Computed values

CuAgZn4In2Se8 (Amm2, orthorhombic) by DFT-r2SCAN => alloy formation enthalpy from the I-42m parent compounds CuZn2InSe4 and AgZn2InSe4 4.013 meV per atom